K adatom on free-standing graphene with a 21.8° tilt grain boundary of pentagon-heptagon pairs, at its adsorption site / r2SCAN+rVV10 (remark: the spin state depends on the k-mesh) / m_Hirshfeld(K): 0.00 Bohr magnetons / total spin moment of the cell: 0.6 Bohr magnetons